Task: estimate the ωB97M-V/SMD//B3LYP-D4 result for the first TS for hydrolysing the Si-O bond of the Si(OH)2F-OSi(OH)3 cluster, a model of SiO2, in acid with H3O⁺ in water (6 further explicit waters, etchant at 1 mol/L, associative path; at this point: Si-O forms and H transfer).
Answer: Wiberg bond order between the central Si and the leaving O 0.66, IAO partial charge of the central Si 1.93 e, IAO partial charge of the leaving oxygen atom -1.02 e and Wiberg bond order (WBO) of the forming silicon–oxygen bond 0.39

Task: estimate the PBEsol (partly with r²SCAN force constants) + T-matrix and Boltzmann transport result for the Cr(In) defect in InAs (charge state +1, 2 unpaired electrons, free-carrier scattering neglected, defect concentration 1 × 10²⁰ cm⁻³) (remark: the same calculation in r2SCAN missed its lab check on dopants that give free carriers; the defect's scattering is probably a little low; leaves out scattering by the defect's spin or reorientation; the host's gap nearly or wholly closes in this functional; sensitive to a small gap between the defect's levels).
Answer: mean phonon scattering rate at 0.5 THz due solely to defect-induced IFC changes 0.14 ns⁻¹, mean phonon scattering rate at 1 THz due solely to defect-induced IFC changes 4.4 ns⁻¹, mean phonon scattering rate at 1.5 THz due solely to defect-induced IFC changes 40 ns⁻¹ and mean phonon scattering rate at 2 THz due solely to defect-induced IFC changes 44 ns⁻¹

Q: What does HSE06 ΔSCF on r²SCAN geometries give for an O atom (neighbours Zn at 1.90 Å (which has 4 O), Zn at 1.93 Å (4 O), Zn at 2.02 Å (4 O), Zn at 2.15 Å (5 O); 2.83 Å from the defect) at interstitial H (charge -1; as H on metal; nearest metals Zn at 1.6 Å, Zn at 1.8 Å, Zn at 2.2 Å, Zn at 3.3 Å and Zn at 3.3 Å) in a-InZnO (In:Zn = 1:5) (remark: not checked against measurements; a learned potential made the glass; usually not the lowest form at this charge; includes a lasting rearrangement of the glass; without the cell's charged background, about 0.2 eV higher per unit of positive charge)?
A: The O 1s chemical shift in binding energy, referenced to the average of all O sites in the defect-free film is -0.49 eV.

Q: What does PBEsol give for Ru2Al3 (I4/mmm) (Os2Al3-type structure, in shear on (110) along [1-10], other stresses relaxed)?
A: The true stress in shear at 17.5% strain is 14.3 GPa, the true stress in shear at 18.4% strain is 14.1 GPa, the true stress in shear at 19.2% strain is 13.6 GPa and the true stress in shear at 21% strain is 12.6 GPa.

Task: estimate the HSE06 result for the (Ga(Si) + N(O)) complex in quartz (SiO2) (P3221, no. 154) (charge-state-specific ground-state geometry) (remark: the supercell may bias an open shell's anisotropy; depends on the cell's size; not checked against measurements).
Answer: formation energy change ΔE_form at the VBM for defect charge +1 and a -1.5% hydrostatic change in cell volume -13 meV, formation energy change ΔE_form at the VBM for defect charge +1 and a +1.5% hydrostatic change in cell volume 24 meV, strain-induced shift in formation energy under -2% in-plane biaxial strain on (001), q = +1, E_F = E_VBM 92 meV, strain-induced shift in formation energy under +2% in-plane biaxial strain on (001), q = +1, E_F = E_VBM -51 meV, change in defect formation energy at -1% strain under uniaxial stress along [100] for charge state +1, most favorable orientation, Fermi level at the VBM -69 meV and change in defect formation energy at +1% strain under uniaxial stress along [100] for charge state +1, most favorable orientation, Fermi level at the VBM -85 meV

Q: What does ωB97M-V/SMD//B3LYP-D4 give for NH2O⁻ attack on a SiH2(GeH3)-GeH3 cluster representing SiGe with Si–Ge bond rupture in aqueous medium (explicit solvation by 3 further H2O, 1 mol dm⁻³ etchant, by an associative mechanism) (remark: this method missed its lab check; ωB97M-V's barriers for Ge and SiGe are far above those from measured etch rates)?
A: The gas-phase electronic term ΔE‡_gas of the Gibbs energy of activation at 25 °C is -72.9 kJ/mol, the zero-point energy contribution to the Gibbs free energy of activation at 25 °C is -5.8 kJ/mol and the thermal enthalpy term ΔH‡_therm of the Gibbs energy of activation at 25 °C is 2.4 kJ/mol.

Task: estimate the HSE06 + one-dimensional multiphonon theory result for the As(Al) defect in alpha-Al2O3 (R-3c, no. 167) (total magnetic moment 1 μB for q = -3 and 0 μB for q = -4, metastable configuration at q = -4) (remark: one charge is never the lowest (negative U); an unsure charge correction; the repulsion is overstated; depends on where the coupling is taken; such values missed their lab check badly, and real capture can be far faster).
Answer: direct MPE electron capture cross section at room temperature (initial charge -3) 2.5e-24 cm², direct MPE electron capture cross section at 450 K (initial charge -3) 4.9e-23 cm², direct multiphonon electron capture coefficient at room temperature for the defect in charge state -3 4.7e-17 cm³/s and apparent activation energy for thermally activated electron capture, from σ_n(T) near 300 K, capture at charge -3 0.21 eV

Q: What does CCSD(T)//ωB97X-D3(BJ) give for FeH(CO)3 → FeH(CO)2 + CO (gas phase) (remark: not checked against measurements; some of this molecule's thresholds have a large triples correction; a ground state's spin is unsure)?
A: The BDE(0 K) is 1.86 eV.

Task: estimate the LAK on r²SCAN geometries result for a Ga atom (bonded to 4 O; 3.89 Å from the defect) at an O vacancy holding one H (charge +1; as H on metal; the missing O was bonded to 2 Ga; nearest metals Ga at 1.8 Å, Ga at 2.4 Å, Zn at 2.7 Å, Ga at 2.9 Å and Zn at 3.0 Å) in amorphous phase of In-Ga-Zn-O with 1:4:1 cation stoichiometry (remark: such values missed their lab check; a learned potential made the glass).
Answer: ⁷¹Ga quadrupolar coupling constant C_Q 9.5 MHz

Task: estimate the ωB97M-V//ωB97X-D3(BJ) result for the gas-phase ion-pair formation e⁻ + Mn(OH)(hfac) → Mn(OH)⁺ + hfac⁻ + e⁻ (hfac: hexafluoroacetylacetonato) (remark: not checked against measurements).
Answer: thermodynamic threshold (T = 0 K) 8.08 eV

Q: What does LC-ωPBE-D3(BJ)/SMD//B3LYP-D4 with no outer waters and a literature proton hydration energy give for the [TiOCl2(H2O)3]/[TiCl2(OH)2(H2O)2]⁻ half-cell couple (aq) (remark: the same calculation in ωB97M-V/SMD missed its lab check; the method's mean absolute error on like measurements is 0.44 V; a structure keeps a stray imaginary mode)?
A: The standard reduction potential vs. SHE is -0.27 V.

Q: What does r²SCAN-D4//ωB97X-D3(BJ) give for the gas-phase dissociation ScCp2Br → ScCpBr + Cp (remark: not checked against measurements)?
A: The BDE(0 K) is 4.09 eV.

Task: estimate the HSE06-D3(BJ)//r²SCAN+rVV10 with a CCSD(T) cluster correction result for the etch step (*Ge)SiH2Cl + HCl(g) → *GeH + SiH2Cl2(g) (HCl breaking the last Si-Ge back bond) on H-terminated Ge(111) (one H per surface Ge atom) (1.25 nm² surface cell) (remark: r2SCAN+rVV10 missed its lab check on barriers).
Answer: E_a (from the adsorbed state) 1.74 eV, transition state energy E_TS referenced to the free reactants 1.53 eV and reverse activation energy relative to the adsorbed products 2.23 eV

Q: What does HSE06 give for Ga on Al's site next to interstitial N in wurtzite AlN (P63mc) (charge +1, spin 1, about Cs symmetry, nucleus: Ga with 4 N at 1.89 to 1.96 Å, part of the defect, 1.96 Å from the atom with the most spin) (remark: the isotropic part lacks core polarization)?
A: The isotropic hyperfine parameter a(⁶⁹Ga) is 43.8 MHz and the axial hyperfine coupling constant b of ⁶⁹Ga (with A∥ = a + 2b) is 11.0 MHz.

Task: estimate the PBE0-D3(BJ) on r²SCAN+rVV10 geometries result for the reaction Si-O + NH3 → Si-NH2 + H-O of one molecule with one Si-O bond in amorphous phase of La2Si2O7 (attack on Si with 4 O ligands, at one bond of length 1.62 Å selected for a low TS, leaving O attached to 1 Si and 2 La at 85° and 125° relative to the bond) (remark: a learned potential made the glass; the highest of 3 saddles; a higher saddle may lie on the way).
Answer: calculated transition-state band gap at Γ 6.07 eV

Task: estimate the HSE06 result for the (Al(In) + Mo(In)) complex in bixbyite In2O3 (charge +2, spin 1/2, on the In site with 6 O at a mean 2.18 Å and the In site with 6 O at a mean 2.19 Å, about C1 symmetry, nucleus: In with 6 O at 2.11 to 2.27 Å, 3.34 Å from the atom with the most spin).
Answer: ¹¹⁵In nuclear quadrupole coupling constant 136 MHz, η_Q 0.52, Voronoi spin population of the atom 0.010 electrons, s-projected spin magnetization within the atom's PAW sphere 0.008 electrons, PAW-sphere p spin population of the atom 0.004 electrons and integrated d spin density inside the atomic PAW sphere 0.001 electrons